DFT results

TiMo3 in Fm-3m, #225 by EAM (force field) → energy of mixing from Mo and Ti in the Im-3m structure 11.49 meV/atom
TiNi2SiGe in Fmm2 by PBEsol → density of states within about 0.4 eV of the Fermi level 0.713 states/eV per atom
Co2Al3 in I4/mmm, #139, (001) face, thickness t = 14.1 Å by HISS → calculated band gap 0.00 eV
MgHg3Zn2S6 in Cm, #8, Cl_S defect (next to 2 Hg and 2 Zn), 1/18 substitution by PET-OMat-S+D3(BJ) (machine-learned potential) → substitution energy -0.47 eV
WMo2C3 in P-62m, #189, neutral Mo_W defect, 36 atoms per supercell by r2SCAN → mean outward shift of the defect site's first shell of neighbours 0.004 Å, largest shift of a host atom 0.005 Å
Ti3V2N4 in C2/m, (110) surface, 11.1 Å film by HSE12s (remark: doubtful: it includes the strain energy of another functional's geometry) → surface energy 3.14 J/m2
La3Ag2NiGaSn2 in Amm2 by SevenNet-l3i5 (machine-learned potential) → transverse speed of sound in a polycrystal 1.447 km/s, elastic Debye temperature 166.5 K
clinohedrite (CaH2ZnSiO5) by evGW@r2SCAN → calculated widest gap near the Fermi level 7.285 eV, calculated gap between filled and empty levels 7.285 eV
Nb4MoGe3 in I4/mcm, (101) surface, 4.5 Å film by PBEsol → surface energy 2.03 J/m2
HfTiSe4 in Imma, (110) surface, 12.9 Å film by HISS → electron affinity 5.18 eV
Zr5Al2Sn in Fmmm, #69 by r2SCAN+SOC → density of states within about 0.4 eV of the Fermi level 1.105 states/eV per atom
V4AuAlC2 in P-6m2 by PET-MAD-S 1.6 (machine-learned potential) → shear modulus (Hill average) 104.0 GPa, Young's modulus (Hill average) 258.7 GPa, elastic constant C11 294.4 GPa, elastic constant C12 79.01 GPa, elastic constant C13 116.1 GPa, elastic constant C33 306.6 GPa